r2SCAN run on tetragonal WPd12In3 (P4/mmm), neutral In-on-Pd antisite (InPd) (site 1 of 5), relative to the pure elements, supercell of 32 atoms finished: defect formation energy = 0.82 eV